* Ti2N [#164]: PBEsol+DMFT largest persistent d-electron local moment in the paramagnet 0.145 μ_B, largest instantaneous d-shell moment m_inst 1.540 μ_B, mass enhancement m*/m 1.190
* chalcopyrite CuInTe2, (110)-plane biaxial strain: -1.5%, cell clamped out of plane: PBEsol (remark: without LO-TO splitting) highest optical phonon frequency at Γ 194 cm⁻¹
* TaNbCo3Cu [#160], (0001) biaxial strain, ε = -1.5%: PBEsol mean atomic volume 12 A^3/atom
* La4Ti2MgZnN2 [#139]: r2SCAN total magnetic moment per atom 0.3 μ_B/atom
* Sc4PAsBi2 [#10], under 0.5 GPa: r2SCAN distance from Sc to its farthest first-shell neighbor 2.994 Å, relative change in volume ΔV/V_0 -0.617 %
* Zn2CdSe2Te [#36]: PET-MAD-S 1.6 (machine-learned potential) (remark: without LO-TO splitting) highest optical phonon frequency at Γ 210 cm⁻¹
* zincite (ZnO), (10-10) biaxial strain, ε = +0.8%: Tersoff (force field) strain-induced change in total energy 1.017 meV/atom, average in-plane stress (σ_xx + σ_yy)/2 (tensile > 0) 1.763 GPa
* NbSe2Cl2 [#12]: HSE06+D3 computed E_g^dir 1.756 eV
* Ga2Al2NSb3 [#8]: LDA density of states N(E) averaged over approximately E_F ± 0.2 eV 0.137 states/eV per atom
* Sr4SbAs [#63]: r2SCAN mean atomic volume 35 A^3/atom
* InAl3Te4 [#186]: PET-MAD-S 1.6+D3(BJ) (machine-learned potential) Hill-averaged shear modulus G_H 17.28 GPa, VRH Young's modulus 42.62 GPa, elastic constant C11 70.19 GPa, elastic constant C12 19.65 GPa, elastic constant C13 8.16 GPa, elastic constant C33 39.75 GPa
* CaScTiPt2 [#119]: HSE06 enthalpy of formation -1.0 eV atom⁻¹